Computed values

At the BLYP level, LiCd(110) surface (space group Fd-3m, no. 227) (slab thickness = 9.2 Å) shows an electron work function of 3.60 eV. At the DFT (LDA) level, CoNiSi₄(100) surface (space group Pmmn, no. 59) (slab thickness = 7.5 Å) shows an electron work function of 5.08 eV.